Calculated properties

Task: estimate the r²SCAN result for Al (fcc) sigma-3 (112)[1-10] symmetric tilt grain boundary containing Cu (substituting on the most open Al site, one solute atom per 0.78 nm²) (remark: this method missed its lab check).
Answer: solute binding energy relative to a substitutional site in bulk Al, negative if bound 0.05 eV